DFT results

YRu (P63/mmc) by PBEsol => direction-averaged ρλ 14.42 10⁻¹⁶ Ω m², resistivity–mean free path product in the basal plane 38.86 10⁻¹⁶ Ω m², out-of-plane (c-axis) ρλ product 6.389 10⁻¹⁶ Ω m², νH 0.331, longitudinal wave velocity of the polycrystalline aggregate 4.826 km/s, polycrystalline transverse sound velocity 2.423 km/s
La2NiAg (P4/mmm) by PBEsol => direction-averaged ρλ 9.384 10⁻¹⁶ Ω m², resistivity–mean free path product in the basal plane 8.600 10⁻¹⁶ Ω m², out-of-plane (c-axis) ρλ product 11.48 10⁻¹⁶ Ω m², νH 0.408, longitudinal wave velocity of the polycrystalline aggregate 3.181 km/s, polycrystalline transverse sound velocity 1.255 km/s
Hf2TiNi (P4mm) by PBEsol => direction-averaged ρλ 11.17 10⁻¹⁶ Ω m², resistivity–mean free path product in the basal plane 11.16 10⁻¹⁶ Ω m², out-of-plane (c-axis) ρλ product 11.20 10⁻¹⁶ Ω m², νH 0.320, longitudinal wave velocity of the polycrystalline aggregate 4.276 km/s, polycrystalline transverse sound velocity 2.198 km/s
TaHfWMo (P4mm) by PBEsol => direction-averaged ρλ 5.276 10⁻¹⁶ Ω m², resistivity–mean free path product in the basal plane 5.124 10⁻¹⁶ Ω m², out-of-plane (c-axis) ρλ product 5.608 10⁻¹⁶ Ω m², νH 0.384, longitudinal wave velocity of the polycrystalline aggregate 4.225 km/s, polycrystalline transverse sound velocity 1.831 km/s
WVSi2 (P4mm) by PBEsol => direction-averaged ρλ 15.20 10⁻¹⁶ Ω m², resistivity–mean free path product in the basal plane 11.68 10⁻¹⁶ Ω m², out-of-plane (c-axis) ρλ product 38.33 10⁻¹⁶ Ω m², νH 0.248, longitudinal wave velocity of the polycrystalline aggregate 6.663 km/s, polycrystalline transverse sound velocity 3.857 km/s
RuCu3 (I4/mmm) by PBEsol => direction-averaged ρλ 11.13 10⁻¹⁶ Ω m², resistivity–mean free path product in the basal plane 11.35 10⁻¹⁶ Ω m², out-of-plane (c-axis) ρλ product 10.71 10⁻¹⁶ Ω m², νH 0.346, longitudinal wave velocity of the polycrystalline aggregate 5.420 km/s, polycrystalline transverse sound velocity 2.627 km/s
TaAl2Cu (P4/mmm) by PBEsol => direction-averaged ρλ 15.30 10⁻¹⁶ Ω m², resistivity–mean free path product in the basal plane 16.41 10⁻¹⁶ Ω m², out-of-plane (c-axis) ρλ product 13.48 10⁻¹⁶ Ω m², νH 0.247, longitudinal wave velocity of the polycrystalline aggregate 5.721 km/s, polycrystalline transverse sound velocity 3.317 km/s
TiCuZn (P4mm), on the lattice of TiRhZn by r2SCAN => direction-averaged ρλ 11.44 10⁻¹⁶ Ω m², resistivity–mean free path product in the basal plane 10.12 10⁻¹⁶ Ω m², out-of-plane (c-axis) ρλ product 15.45 10⁻¹⁶ Ω m²
ScTi (P-6m2), 3/3 SL by PBEsol => direction-averaged ρλ 15.02 10⁻¹⁶ Ω m², resistivity–mean free path product in the basal plane 13.70 10⁻¹⁶ Ω m², out-of-plane (c-axis) ρλ product 18.59 10⁻¹⁶ Ω m²
TaIrRhAl (I-4m2) by PBEsol => direction-averaged ρλ 24.18 10⁻¹⁶ Ω m², resistivity–mean free path product in the basal plane 39.23 10⁻¹⁶ Ω m², out-of-plane (c-axis) ρλ product 13.68 10⁻¹⁶ Ω m², νH 0.341, longitudinal wave velocity of the polycrystalline aggregate 5.167 km/s, polycrystalline transverse sound velocity 2.539 km/s
NbSiAs (P4/nmm), -3% (110) biaxial strain by PBEsol (remark: doubtful) => direction-averaged ρλ 40.17 10⁻¹⁶ Ω m²
TaAuAl (I4mm) by PBEsol => direction-averaged ρλ 12.54 10⁻¹⁶ Ω m², resistivity–mean free path product in the basal plane 10.64 10⁻¹⁶ Ω m², out-of-plane (c-axis) ρλ product 19.54 10⁻¹⁶ Ω m², νH 0.341, longitudinal wave velocity of the polycrystalline aggregate 4.346 km/s, polycrystalline transverse sound velocity 2.135 km/s
TiIrCo2 (P4/mmm) by PBEsol => direction-averaged ρλ 6.765 10⁻¹⁶ Ω m², resistivity–mean free path product in the basal plane 7.871 10⁻¹⁶ Ω m², out-of-plane (c-axis) ρλ product 5.280 10⁻¹⁶ Ω m², νH 0.274, longitudinal wave velocity of the polycrystalline aggregate 6.105 km/s, polycrystalline transverse sound velocity 3.409 km/s
TiAl2Si (I4/mmm) by PBEsol => direction-averaged ρλ 15.12 10⁻¹⁶ Ω m², resistivity–mean free path product in the basal plane 15.52 10⁻¹⁶ Ω m², out-of-plane (c-axis) ρλ product 14.38 10⁻¹⁶ Ω m², νH 0.206, longitudinal wave velocity of the polycrystalline aggregate 8.155 km/s, polycrystalline transverse sound velocity 4.964 km/s
Zr2PdAu (P4/mmm) by PBEsol => direction-averaged ρλ 6.471 10⁻¹⁶ Ω m², resistivity–mean free path product in the basal plane 6.178 10⁻¹⁶ Ω m², out-of-plane (c-axis) ρλ product 7.147 10⁻¹⁶ Ω m², νH 0.396, longitudinal wave velocity of the polycrystalline aggregate 4.096 km/s, polycrystalline transverse sound velocity 1.702 km/s
HfTiMoZn (P4mm) by PBEsol => direction-averaged ρλ 9.579 10⁻¹⁶ Ω m², resistivity–mean free path product in the basal plane 8.106 10⁻¹⁶ Ω m², out-of-plane (c-axis) ρλ product 15.05 10⁻¹⁶ Ω m², νH 0.350, longitudinal wave velocity of the polycrystalline aggregate 4.526 km/s, polycrystalline transverse sound velocity 2.177 km/s
CaCdLaAg (P4mm) by PBEsol => direction-averaged ρλ 15.39 10⁻¹⁶ Ω m², resistivity–mean free path product in the basal plane 12.20 10⁻¹⁶ Ω m², out-of-plane (c-axis) ρλ product 32.33 10⁻¹⁶ Ω m², νH 0.305, longitudinal wave velocity of the polycrystalline aggregate 3.341 km/s, polycrystalline transverse sound velocity 1.770 km/s
TaSnSe2 (P-6m2) by PBEsol => direction-averaged ρλ 21.41 10⁻¹⁶ Ω m², resistivity–mean free path product in the basal plane 16.25 10⁻¹⁶ Ω m², out-of-plane (c-axis) ρλ product 58.63 10⁻¹⁶ Ω m², νH 0.341
BaRhSi2 (R-3m) by PBEsol => direction-averaged ρλ 12.24 10⁻¹⁶ Ω m², resistivity–mean free path product in the basal plane 10.33 10⁻¹⁶ Ω m², out-of-plane (c-axis) ρλ product 19.43 10⁻¹⁶ Ω m², νH 0.313, longitudinal wave velocity of the polycrystalline aggregate 4.886 km/s, polycrystalline transverse sound velocity 2.549 km/s
IrPd (P4/mmm) by N12 => direction-averaged ρλ 4.907 10⁻¹⁶ Ω m², resistivity–mean free path product in the basal plane 4.889 10⁻¹⁶ Ω m², out-of-plane (c-axis) ρλ product 4.942 10⁻¹⁶ Ω m², νH 0.307, longitudinal wave velocity of the polycrystalline aggregate 4.970 km/s, polycrystalline transverse sound velocity 2.624 km/s
Ti2CSb (R-3m) by PBEsol => direction-averaged ρλ 8.254 10⁻¹⁶ Ω m², resistivity–mean free path product in the basal plane 6.654 10⁻¹⁶ Ω m², out-of-plane (c-axis) ρλ product 15.90 10⁻¹⁶ Ω m², νH 0.363, longitudinal wave velocity of the polycrystalline aggregate 5.536 km/s, polycrystalline transverse sound velocity 2.569 km/s
CuZn2Si (Pmm2) by PBEsol (remark: doubtful) => direction-averaged ρλ 8.131 10⁻¹⁶ Ω m²
MgZnAl (I4mm) by PBEsol => direction-averaged ρλ 8.098 10⁻¹⁶ Ω m², resistivity–mean free path product in the basal plane 8.048 10⁻¹⁶ Ω m², out-of-plane (c-axis) ρλ product 8.201 10⁻¹⁶ Ω m², νH 0.305, longitudinal wave velocity of the polycrystalline aggregate 5.197 km/s, polycrystalline transverse sound velocity 2.751 km/s
Al2WMo (P4mm) by PBEsol => direction-averaged ρλ 13.59 10⁻¹⁶ Ω m², resistivity–mean free path product in the basal plane 11.39 10⁻¹⁶ Ω m², out-of-plane (c-axis) ρλ product 22.16 10⁻¹⁶ Ω m², νH 0.252, longitudinal wave velocity of the polycrystalline aggregate 6.042 km/s, polycrystalline transverse sound velocity 3.480 km/s